Computed values

r²SCAN with HSE06 band edges run on CdGa4As4S in R3m, interstitial H, in the growth that favours it most finished: formation energy with Fermi level in mid gap = 1.79 eV
r²SCAN with HSE06 band edges run on stannite Cu2HgGeS4 in I-42m, Ge vacancy, in the growth that favours it most (remark: further charges may be stable) finished: formation energy with Fermi level in mid gap = 3.00 eV
r²SCAN with HSE06 band edges run on SrAu2O4 in No. 88, Cl dopant on an O site, in equilibrium with the phases into which the crystal would decompose finished: formation energy with Fermi level in mid gap = 2.52 eV
r²SCAN+rVV10 with HSE06 band edges run on CsTbZnSe3 in Cmcm, Zn on Tb's site, in the growth that favours it most finished: formation energy with Fermi level in mid gap = 0.56 eV